Crystal & System & Method & Remark & Result \\
\hline
Al in place of one Ir atom 4.6 Å below the stepped Ir(211) surface & - & rev-vdW-DF2 & this method missed its lab check on pure metals & Al-for-Ir substitution energy vs. solid aluminum and iridium -1.27 eV \\
a-InGaZnO$_{4}$ model prepared by cooling at 270 K/ps & metal with a share of the trapped electrons at interstitial H (charge -1; with two electrons trapped on metals) & r2SCAN ΔSCF & not checked against measurements; a learned potential made the glass; without the cell's charged background, about 0.2 eV higher per unit of positive charge; most sites may ionize in a larger cell; some sites include a lasting rearrangement of the glass; most sites are probably less stable than at charge +1 & mean shift in Zn 2p core-electron binding energy (ΔCEBE) across 7 sites where the atom is zinc, measured from that element's average in the defect-free film -0.21 eV; lowest Zn 2p binding energy shift among 7 Zn sites with respect to the Zn average in the defect-free film -0.59 eV; Zn 2p binding energy minus its mean over Zn atoms in the defect-free film, highest of 7 sites where the atom in question is Zn 0.40 eV \\
tetragonal P42/nmc HfO$_{2}$ & ε$_{xx}$ = ε$_{yy}$ = -1% referred to the polar phase's (111) plane, this phase's own lowest-energy orientation & DFT-LDA & the same calculation in r2SCAN+rVV10 missed its lab check & energy relative to the polar orthorhombic Pca2_1 film 64.4 meV per formula unit \\
Pca21 Al:HfO$_{2}$ (12.5% Al on the cation sublattice, 3.12% compensating V_O on the O sublattice, dopants filling adjacent (001) cation planes in sequence) & cell and ions relaxed to zero stress, Hf$_{28}$Al$_{4}$O$_{62}$ cell, single-domain state, 1 along the long axis, 3 along P measured from the fluorite phase & HSE & not checked against measurements & piezoelectric coefficient e$_{33}$ -1.30 C m⁻²; piezoelectric coefficient e$_{31}$ -2.50 C m⁻²; piezoelectric coefficient e$_{32}$ -1.38 C m⁻²; piezoelectric coefficient e$_{15}$ -0.49 C m⁻²; piezoelectric coefficient e$_{24}$ 0.72 C m⁻² \\
an O vacancy with added H near the interface of Al2O3 on Si(001) & 0.2 Å into the amorphous Al2O3 from interface 1, the upper (001) face of Si against Al2O3 & HISS & one site in one model; its depth differs with its charge; the same calculation in HSE06 missed its lab check & defect level (+1/-1) above E$_{V}$ of silicon 1.17 eV \\
hafnon (hafnium silicate) & N$_\text{O}$ center, most favourable atomic arrangement for each defect charge & DD-r2SCAN & not checked against measurements & E(−1/0) - E$_{VBM}$ 3.49 eV; rate of change with pressure of E$_{T}$ − E$_{V}$ for the (0/-1) level 4 meV/GPa; linear pressure coefficient of E$_{CBM}$ − ε(0/-1) 21 meV/GPa \\
two-atom system of uncharged Ca and La in free space & lowest electronic state found, positive when La carries the partial positive charge & scalar-relativistic r2SCAN & - & dipole at 0.25 Å internuclear separation -0.60 D; dipole at 0.3 Å internuclear separation 0.85 D; dipole at 0.35 Å internuclear separation -0.49 D; dipole at 0.4 Å internuclear separation -1.54 D; dipole at 0.45 Å internuclear separation -1.42 D; dipole at 0.5 Å internuclear separation 0.43 D \\
ClF3 adsorbed on amorphous Al2O3 with 7.2 OH per nm² & coverage 0.90 per nm², intact & r2SCAN+rVV10 & one small patch, and a learned potential made the glass; the surface is metastable, as it has a lower form; at best metastable, as a reacted form is lower in r2SCAN+rVV10 & shortest interfacial F-Al bond, adsorbate F to substrate Al 2.12 angstrom; maximum adsorption-induced Cl–F bond length change 0.195 angstrom \\